1. P42/nmc tetragonal ZrO2, Ca on 9.38% of cation sites, compensating O vacancies on 4.69% of O sites, stress-free, one quasi-random Zr29Ca3O61 cell: DFT (r2SCAN) (remark: the same calculation in r2SCAN+rVV10 missed its lab check; the tetragonal cell is distorted, and is tetragonal only on average) mean static permittivity (at fixed strain) 37.6, lowest principal static permittivity (at fixed strain) 27.6, middle principal static permittivity (at fixed strain) 37.7, highest principal static permittivity (at fixed strain) 47.7
2. P21/c monoclinic phase of HfO2 with Ca dopants at 3.12% of cation sites and charge-neutralizing O vacancies at 1.56% of sites, clamped to the polar phase's (111) plane at +3% biaxial strain, in its own lowest orientation, one quasi-random Hf31CaO63 cell: DFT (r2SCAN) (remark: not checked against measurements) mean static permittivity (at fixed strain) 18.7, static permittivity normal to the film (at fixed strain, with its long axis at about 55° to the film's normal, its twofold axis at about 55° to the film's normal and the normal within its obtuse angle) 19.2, mean optical permittivity 4.59, lowest principal static permittivity (at fixed strain) 15.2, middle principal static permittivity (at fixed strain) 19.6, highest principal static permittivity (at fixed strain) 21.2
3. perovskite BaTiO3 with 1 Y and 1 Nb both substituting for Ti per 8 formula units, lowest arrangement found, stress-free, space group Cm, pseudocubic axes a ≤ b ≤ c, single domain at 0 K and fixed strain: DFT (LDA) (remark: the same calculation in r2SCAN+rVV10 missed its lab check; the cell is polar, so this may be a frozen ferroelectric's response) mean static permittivity 55.1, static permittivity along a 67.8, static permittivity along b 67.8, static permittivity along c 29.7
4. rutile TiO2 with 2 Y for Ti and 2 F for O in 8 formula units, lowest arrangement found, stress-free, space group P1, the ideal rutile cell's axes a ≤ b, single domain at 0 K and fixed strain: DFT-PBEsol (remark: the same calculation in r2SCAN+rVV10 missed its lab check; the rutile cell is partly reconstructed; undoped rutile TiO2 comes out much too soft) mean static permittivity 31.4, static permittivity along a 26.3, static permittivity along b 25.4, static permittivity along c 42.5